Computed values

[PBEsol] Au₃Hf₂, (110)-oriented slab, ~7 Å thick, outermost Au replaced by Hg: density of electronic states g(E) within roughly 0.2 eV on either side of the Fermi level = 1.133 states/eV per atom